ordered In$_{0.2}$Al$_{0.5}$Ga$_{0.3}$Sb in Pm, No. 6; DFT-LDA; energy of mixing from InGa4Sb5 and InAl4Sb5 in the R3m structure: 2.359 meV/atom